{"compound": "Cu", "space_group": "Fm-3m", "system": "cleavage through a sheet of Au on Cu sites in the (111) plane, 4.52 Au per nm² or 1 per 4 primitive cells of the plane, neutral cell, cut between atomic planes 2.06 Å apart", "method": "r²SCAN", "remark": "this method missed its lab check", "change in the relaxed work of separation per Au atom (its segregation energy from the crystal to the new surface, negative if it embrittles) [eV]": -0.61, "relative change in the relaxed work of separation (from the pure crystal's) [%]": -14.2}